Crystal & Case & Theory & Remark & Result \\
\hline
decomposition of surface-bound MoOCl$_{4}$ to surface-bound MoCl$_{4}$ and O on Mo(321) with 16.2 coadsorbed B atoms per nm² & supercell area of 1.11 nm² & harmonic transition-state theory on optB88-vdW//rev-vdW-DF2 & the same calculation in rev-vdW-DF2 missed its lab check on clean surfaces' barriers; it may split as it lands; the search may have missed a lower arrangement of the layer; the barrier may be far too high, as the top wasn't joined to the reactant; no saddle, as the path falls straight to the products; may be too fast, as any rise to the separated fragments isn't counted & log10 k$_{f}$(200 °C) in s⁻¹ 6.2; log10 k$_{f}$(300 °C) in s⁻¹ 7.3; log10 k$_{f}$(400 °C) in s⁻¹ 8.0 \\
surface reaction H$_{2}$O* + O* → 2 OH* on an Ir(211) slab precovered with 9.1 O adatoms per nm² & supercell area of 1.09 nm² & harmonic transition-state theory on RPBE//rev-vdW-DF2 & the layer rearranges into a higher form than its reference, and a lower one may exist; the layer has a lower arrangement that the search missed; the search may have missed a lower arrangement of the layer & log10 of the site-normalized forward rate constant in s⁻¹ at unit coverages, 200 °C 8.7; log10 of the site-normalized forward rate constant in s⁻¹ at unit coverages, 300 °C 9.4; log10 of the site-normalized forward rate constant in s⁻¹ at unit coverages, 400 °C 9.9; log10 of the backward rate constant in site⁻¹ s⁻¹ at 300 °C and unit coverages 9.9 \\